First-principles data

| Formula | Space group | Method | Formation enthalpy [eV atom⁻¹] |
|---|---|---|---|
| Sc2GaAl3N6 | Cm | MACE-MPA-0 (machine-learned potential) | -1.32 |